DFT results

Compound  Symmetry  Case  Functional  Result
PbTaY  P4/nmm  -  r2SCAN  density 10.83 g/cm³; mean distance to the nearest neighbour 3.020 Å; lattice constant a 4.238 Å; lattice constant c 8.140 Å; mean distance from the Pb site to its 9 nearest neighbours 3.056 Å
Be8CoIrAl2  P-4m2  at 1.5 GPa  HSE06  calculated smallest direct gap 0.896 eV; median energy of the optical transitions 3.716 eV
Pb2ZrO2Se2  I4/mmm  +3% uniaxial strain along [110]  SOGGA  mean electron mass 0.24 electron masses
C14H10N4S4  C2/m  ε_[001] = -3.6%, uniaxial  r2SCAN  density of states within about 0.4 eV of the Fermi level 0.169 states/eV per atom